Calculated properties

r2SCAN+rVV10 gives TlFe6Ge in P4/mmm a net magnetic moment μ of 1.95 Bohr magnetons per atom.
PET-OMAD-S (machine-learned potential) predicts that Sc4Sb3Se in Cmmm ((001)-plane biaxial strain: -0.5%) has a volume per atom of 23.1 Å3/atom.
GGA-PBEsol gives NiPt2Co2 in Imm2 ((001)-plane biaxial strain: -0.75%) a calculated E_gap of 0.00 eV.
HSE predicts that CaBa4Te5 in R-3m ((0001)-plane biaxial strain: -1.5%) has an out-of-plane strain normal to (0001) of 1.490 %.